{"formula": "pristine Co(0001)", "case": "surface Co atom (bonded to 9 Co, and to N of the adsorbate; 0.3 Å above the adsorbate-free surface's top heavy atom) beside intact adsorbed NMe3, coverage 1.19 per nm²", "xc": "PBEsol ΔSCF on r2SCAN+rVV10 geometries", "remark": "its lab check passed, but had no case like this; its calibration, in a metal, may not carry over; about the mean of a spin-split line", "Co 2p3/2 core-level binding energy relative to E_F (calibrated against one experimental peak) [eV]": 778.20}
{"formula": "a-InGaZnO4 (cooling rate 270 K/ps)", "case": "Zn atom (bonded to 4 O; 3.18 Å from the defect) at interstitial H (charge +1; as a hydroxyl; nearest metals Zn at 2.3 Å, Zn at 2.6 Å, In at 2.7 Å, Ga at 2.7 Å and Zn at 2.7 Å)", "xc": "LAK on r2SCAN geometries", "remark": "such values missed their lab check; a learned potential made the glass", "zinc-67 quadrupolar coupling C_Q [MHz]": 26.3}
{"formula": "diamond-cubic Ge", "sg": "Fd-3m", "case": "O migration by the interstitial mechanism, path: the lowest for long-range travel, charge 0", "xc": "HSE06", "remark": "the same calculation in r2SCAN missed its lab check", "ΔV_m (> 0 if the migration barrier rises under compression) [Å3]": -2.8, "biaxial strain sensitivity of the activation energy for migration, (001) plane, tension positive, signed minimum over orientations [meV/%]": -26, "maximum ∂E_m/∂ε_biax over orientations, (001) plane, tensile strain positive [meV/%]": 102, "(∂E_m/∂ε)_min over orientations, uniaxial stress along [110], tension positive [meV/%]": -48, "upper limit over orientations of the slope of hopping barrier versus tensile strain, uniaxial loading along [110] [meV/%]": 94}
{"formula": "S diffusion along the coincidence interface of Cu(111) with two sheets of 2H-MoS2", "case": "matched at 19:12 surface cells, rotated by 6.6°, MoS2 strained by -0.2% and -0.2%", "xc": "RPBE+D4", "remark": "the same calculation in r2SCAN missed its lab check; an idealized interface", "activation energy for diffusion along [-101] (including any defect formation energy) [eV]": 1.32, "activation energy for diffusion along [1-21] (including any defect formation energy) [eV]": 1.32, "minimum activation energy over directions, referenced to bulk diffusion [eV]": -0.74, "ΔQ + E_seg for the direction of lowest activation energy, with ΔQ = Q_gb − Q_bulk [eV]": -1.66}
{"formula": "HCO* ⟶ CH* + O* on the Si-terminated ZrSi2(021) surface (c < a < b)", "xc": "rev-vdW-DF2", "remark": "not checked against measurements", "ΔE_rxn (species adsorbed separately) [eV]": -1.98}
{"formula": "initially bare CoSi2(111), ending in a Si-Co-Si trilayer, after adsorbing 16.4 Cl per nm²", "case": "reaction 1/2 Cl2(g) → Cl(surface), 1.10 nm² cell", "xc": "RPBE//r2SCAN+rVV10", "remark": "not checked against measurements; a rebuilt layer, which a real surface needn't reach; r2SCAN+rVV10's magnetism here may be an artefact", "coverage-averaged reaction energy, 0 → this coverage [eV]": -1.15, "incremental reaction energy, averaged from 12.8 per nm² up to this coverage [eV]": -0.34}
{"formula": "hydrogen-terminated silicon (100)-(2×1) with one hydrogen atom at each end of every dimer", "case": "band of the bend of SiH bonded to three Si (2 modes per cell) at the reacting site before the step Si-H* + Hf(NEtMe)4 → Si-NEtMe* + HfH(NEtMe)3, 1.2 nm² cell", "xc": "PBEsol", "remark": "not checked against measurements", "surface-normal component of the infrared intensity per cell [km/mol]": 0.1}
{"formula": "reaction Pt(CH2CHCH2)* + H* → Pt* + CH3CHCH2* on Pt(111)", "xc": "rev-vdW-DF2", "remark": "the saddle is only one stage's, and another may be higher; DFT didn't follow the whole path", "d_TS(Pt-C), breaking bond [Å]": 2.20, "C-H bond length in the transition state (forming bond) [Å]": 1.55, "ν‡ (magnitude of the imaginary frequency, fixed slab) [cm-1]": 752, "total net Bader charge of the adsorbed species in the TS geometry [e]": 0.15, "ZPVE correction to the forward barrier height [eV]": 0.01}
{"formula": "Si substituting for Hf near the interface of orthorhombic-phase Hf0.5Zr0.5O2(100) on amorphous SiO2", "case": "4.5 Å into the orthorhombic Hf0.5Zr0.5O2 from interface 1, at a site bonded to 7 O, Fermi level at the VBM of orthorhombic Hf0.5Zr0.5O2, against Si and hcp Hf", "xc": "HISS", "remark": "one site in one model; a hybrid's energy for a metal is a doubtful reference; not checked against measurements", "ΔE_f, charge state 0 [eV]": 4.59, "ΔE_f, charge state -1 [eV]": 10.48, "ΔE_f, charge state -2 [eV]": 16.22}
{"formula": "formation of CH3* and OH* from CH3OH* on rhodium (211) precovered with CH2CHCH2 at an areal density of 2.8 × 10¹⁴ cm⁻²", "case": "1.07 nm² cell", "xc": "RPBE//rev-vdW-DF2", "reverse barrier height, E_b,rev, from products at infinite separation on the surface [eV]": 1.88, "transition-state level on the energy profile, with the gas-phase reactant as zero [eV]": 2.16, "coverage-induced shift of the transition-state energy from its clean-surface value, both relative to the gas phase [eV]": 0.77}
{"formula": "amorphous indium gallium zinc oxide with an atomic ratio of In:Ga:Zn = 1:1:4", "case": "Zn atom (bonded to 4 O; 3.00 Å from the defect) at an O vacancy (charge 0; the missing O was bonded to 3 Zn; nearest metals Zn at 1.6 Å, Zn at 1.7 Å, Zn at 2.1 Å, Zn at 3.0 Å and Zn at 3.0 Å)", "xc": "HSE06 on r2SCAN geometries", "remark": "such values missed their lab check; a learned potential made the glass", "zinc-67 quadrupolar coupling C_Q [MHz]": 17.8}
{"formula": "amorphous In-Zn oxide (In:Zn = 5:1)", "case": "In atom (bonded to 5 O; 2.64 Å from the defect) at interstitial H (charge +1; as a hydroxyl; nearest metals Zn at 2.4 Å, In at 2.6 Å, Zn at 2.7 Å, In at 2.7 Å and In at 2.8 Å)", "xc": "LAK on r2SCAN geometries", "remark": "such values missed their lab check, which had only other elements; a learned potential made the glass", "¹¹⁵In NMR quadrupolar coupling parameter C_Q [MHz]": -209}
{"formula": "amorphous Ga-Zn-O with Ga:Zn = 1:1", "case": "O atom (neighbours Zn at 1.90 Å (which has 5 O), Zn at 1.94 Å (4 O), Zn at 1.95 Å (4 O)), defect-free, quenched sample 5", "xc": "r2SCAN ΔSCF", "remark": "not checked against measurements; a learned potential made the glass", "O 1s chemical shift in binding energy, referenced to the average of all O sites in the defect-free film [eV]": -0.82}
{"formula": "Si2N2O", "sg": "Cmc21, #36", "case": "(B(Si)–P(Si)) defect complex, in its lowest form at each charge", "xc": "DD-r2SCAN", "remark": "the pair may not be bound; not checked against measurements", "relaxation volume (charge state -2, electron reservoir at the VBM) [Å3]": 0.7, "relaxation volume in charge state -2 with the Fermi level at the conduction band minimum [Å3]": -19.6, "dE_f/dε_∥ ((001) biaxial strain, tension positive, charge state -2, E_F = E_VBM) [meV/%]": -56, "dE^f/dε under [100] uniaxial tension, charge state -2, E_F = E_V [meV/%]": -4}
{"formula": "the transition state for diffusion of N into the Si/Ti-terminated Ti5Si3(0001) surface", "case": "2.1 N atoms/nm², between its most stable site up to 2.15 Å deep and that 2.15 to 4.3 Å deep", "xc": "rev-vdW-DF2", "height of N relative to the top atomic plane of the clean surface [Å]": -2.56, "d_min(N–Ti) [Å]": 1.88, "atoms-in-molecules (AIM) charge of nitrogen [e]": -1.55}
{"formula": "W diffusion along the Σ11 (113)[1-10] symmetric tilt grain boundary in fcc Ir", "xc": "r2SCAN", "remark": "this method missed its lab check", "activation energy for diffusion along [1-10] (including any defect formation energy) [eV]": 2.91, "activation energy for diffusion along [33-2] (including any defect formation energy) [eV]": 4.32, "minimum activation energy over directions, referenced to bulk diffusion [eV]": -1.96, "ΔQ + E_seg for the direction of lowest activation energy, with ΔQ = Q_gb − Q_bulk [eV]": -2.00}
{"formula": "β-Ga2O3", "sg": "C2/m", "case": "vacancy of Ga next to interstitial H, on the Ga site with 4 O neighbours at a mean 1.84 Å, net spin 2 μB at charge 0 and 1 μB at charge -1, in a metastable form at charge 0", "xc": "DD-r2SCAN", "remark": "one charge is never the lowest (negative U); the spin is unsure; such values missed their lab check", "E_em^vert (e⁻ capture, initial q = 0) [eV]": 2.18, "E_opt (vertical), electron photoionization to the conduction band from charge -1 [eV]": 5.00}
{"formula": "bare Mo(110) surface", "case": "one impact of a neutral 50 eV Ar atom, incident along the normal, aimed at a point 0.1 Å from the highest Mo atom, on a line that passes 0.10 Å from Mo at the top and 1.47 Å from Mo 2.1 Å below the top, slab at 0 K, at the moment of the greatest force on the projectile", "xc": "PBEsol on r2SCAN geometries", "remark": "not checked against measurements; one trajectory, not a mean", "potential energy with respect to the substrate at rest and the projectile at infinite separation [eV]": 35.00}
{"formula": "Zn2SnO4 (P4122) with 6.25% of the Zn sites occupied by Ce (1.5×10²¹ cm⁻³)", "case": "periodic array of neutral dopants, site beside 4 O, at the undoped r2SCAN lattice, site symmetry 2", "xc": "r2SCAN", "remark": "the same calculation in HSE06 missed its lab check", "optical effective mass change with SOC relative to the value without SOC (undoped host, rigid bands, equal electron count) [%]": 0.0}
{"formula": "alpha-NbO2", "sg": "I41/a, #88", "case": "H(i) center", "xc": "r2SCAN", "remark": "this charge state isn't settled", "d_min(H–O), q = +1 [Å]": 0.98, "d_min(H–Nb), q = -1 [Å]": 1.85}
{"formula": "gaseous HfCl2(OMe)2", "case": "name: dichlorodimethoxohafnium", "xc": "binary-encounter-Bethe (BEB) theory on G0W0 levels//ωB97X-D3(BJ)", "remark": "not checked against measurements", "peak electron-impact total ionization cross section (TICS) [Å²]": 20.4, "energy of the electron-impact ionisation cross-section maximum [eV]": 76}
{"formula": "the aqueous cleavage of the Si-O bond of Si(OH)2-O in the ring Si(OH)2O(SiH2O)2 (a cluster model of strained SiO2) by two HF", "case": "3 further explicit waters, etchant at 1 mol/L, its parts already together, associative path", "xc": "PBE0-D3(BJ)/SMD//B3LYP-D4", "remark": "this method missed its lab check; the change with temperature is unreliable", "log10 of the Eyring rate constant per bond (s⁻¹) at 80 °C and 1 M preassociated etchant": 3.1}
{"formula": "β-Si3N4", "case": "(C(N)–V(N)) defect complex, on the N site with 3 Si neighbours at a mean 1.73 Å and the N site with 3 Si neighbours at a mean 1.74 Å, net spin 0 μB at charge +2 and 1 μB at charge +1, in a metastable form at charge +1", "xc": "r2SCAN", "remark": "one charge is never the lowest (negative U); such values missed their lab check", "0 K emission peak width (FWHM) for capture of a CBM electron by the +2 charge state [eV]": 0.63}
{"formula": "monocation [Sn(NH3)(OH)(H2O)2]⁺ in water solution", "case": "distorted seesaw, singlet", "xc": "ωB97M-V/SMD//B3LYP-D4 with no outer waters", "IAO net charge q(Sn) [e]": 1.11, "intrinsic atomic orbital charge on the ammonia ligand [e]": 0.26, "partial charge on the hydroxide ligand from intrinsic atomic orbital analysis [e]": -0.60, "mean IAO partial charge on the H₂O ligands [e]": 0.11, "IAO partial charge of the most positively charged hydrogen atom [e]": 0.427}
{"formula": "hydroxylated monoclinic ZrO2(-111), with 4.5 bridging OH per nm²", "case": "surface Zr atom (bonded to 6 O, and to O of the adsorbate; 1.3 Å below the adsorbate-free surface's top heavy atom) beside intact adsorbed MeSO3H, coverage 0.75 per nm²", "xc": "PBEsol ΔSCF on r2SCAN+rVV10 geometries", "remark": "its lab check passed, but had no case like this; at best metastable, as a reacted form is lower; a bond of the surface opens; less sure for a transition metal in a compound", "ΔE_B(Zr 3d5/2) relative to the substrate line [eV]": 0.36}
{"formula": "IrAl", "sg": "Pm-3m, #221", "case": "randomly located nitrogen interstitial defects (N_i), 11.8 per 100 lattice sites, begun on the site that a learned potential chose", "xc": "PBEsol", "remark": "the interstitials may not be on their most stable site; many interstitials left their starting site", "root-mean-square displacement of atoms from their ideal lattice positions [Å]": 0.26, "maximum principal strain relative to the perfect crystal at equal volume, in any cell, ±2 percentage points [%]": 2.3, "mean coordination number (CN) of an interstitial with Al atoms": 2.5, "mean coordination number (CN) of an interstitial with Ir atoms": 2.2}
{"formula": "α-cristobalite SiO2(101) with 4.9 Q³ silanols/nm²", "case": "Sb atom (in C2H6NSb; bonded to N, and to O of the surface) of the adsorbed product of the step O-Sb(NMe2)2* + H → O-Sb(NMe2)* + HNMe2 (earlier: Sb(NMe2)3 binds at O-H and loses NMe2 as HNMe2), coverage 0.61 per nm²", "xc": "r2SCAN ΔSCF on r2SCAN+rVV10 geometries", "remark": "its lab check passed, but had no case like this; its calibration, in a metal, may not carry over; the product may have lower forms; less sure, as electrons probably drifted into a level that the hole pulls down; about the mean of a spin-split line", "Sb 3d5/2 BE (vs. E_vac of the adsorbate-free surface, one-point calibration to experiment) [eV]": 535.06}
{"formula": "reaction Mo((CH3)3CN)2(N(CH3)2)2* → Mo((CH3)3CN)2(N(CH3)2)* + N(CH3)2* on Si-terminated tetragonal MoSi2(112) precovered with 4.8 CH3 per nm²", "case": "1.65 nm² cell", "xc": "r2SCAN+rVV10//rev-vdW-DF2", "remark": "the same calculation in rev-vdW-DF2 missed its lab check on clean surfaces' barriers; the surface itself rearranges; the layer rearranges into a higher form than its reference, and a lower one may exist; the clean surface was searched harder than the layer; it binds differently on the clean surface", "coverage-induced shift of the transition-state energy from its clean-surface value, both relative to the gas phase [eV]": 3.91}
{"formula": "pristine Ag(111)", "case": "ordered monolayer of the thiol C12H23F3S (R-SH → RS* + ½ H2, R = 12,12,12-trifluorododecyl), 4.63 molecules per nm², 1 per cell", "xc": "optB88-vdW on rev-vdW-DF2 geometries", "remark": "not checked against measurements; noisy by about 0.05 eV", "WF of the uncoated surface [eV]": 4.80}
{"formula": "H3PO4-mediated Si–N bond cleavage in the SiF3-NHSiH3 cluster model of SiN_x in water", "case": "2 further explicit waters, etchant at 1 mol/L, associative path", "xc": "ωB97M-V/SMD//B3LYP-D4", "remark": "this method missed its lab check; no saddle was found, so a constrained structure stands in for it", "ΔE_el of the Si–N bond-breaking transition state TS3 vs. separated reactants [kJ mol⁻¹]": -34.4}
{"formula": "atomic N adsorbed on hydroxylated MgO(111), with 13.1 bridging OH per nm²", "case": "coverage 1.09 per nm²", "xc": "r2SCAN+rVV10", "remark": "at best metastable, as a reacted form is lower in r2SCAN+rVV10", "d_min(H···N) for O-H···N hydrogen bonds donated by the surface [Å]": 2.38}
{"formula": "amorphous In-Ga-O with In:Ga = 2:1", "case": "Ga atom (bonded to 4 O; 3.61 Å from the defect) (the higher in coupling of 2 such) at an O vacancy holding two H (charge +2; as one H on metal and a hydroxyl; the missing O was bonded to 4 In; nearest metals In at 2.1 Å, In at 2.2 Å, In at 2.5 Å, In at 2.6 Å and Ga at 3.6 Å)", "xc": "r2SCAN", "remark": "such values missed their lab check; a learned potential made the glass", "quadrupole interaction constant C_Q of the ⁷¹Ga nucleus [MHz]": 23.1, "η (EFG)": 0.15}